{"compound": "the gas-phase protolysis InHF2 + H2 → InH2F + HF", "method": "ωB97X-D3(BJ)", "length of the first reactant's indium–fluorine bond undergoing reaction [Å]": 1.94, "MBO of the reacting In–F bond in reactant 1": 0.86, "Hirshfeld charge of In in the first reactant [e]": 0.80, "H–H distance of the second reactant's reacting bond [Å]": 0.76, "second-reactant H–H Mayer bond order for the bond that reacts": 1.00}
{"compound": "gas-phase InF3 + Si2Cl6 silylation product complex before separation into In(SiCl3)F2 and SiCl3F", "system": "spin multiplicity 1", "method": "ωB97X-D3(BJ)", "scissile In–F bond distance [Å]": 2.45, "In-F Mayer bond order (bond broken by the reaction)": 0.11, "scissile Si–Si bond distance [Å]": 4.56, "Mayer BO for the Si-Si bond that undergoes cleavage": 0.00, "In–Si distance (bond formed in the reaction) [Å]": 2.50, "Mayer bond order of the In–Si bond formed in the reaction": 0.89}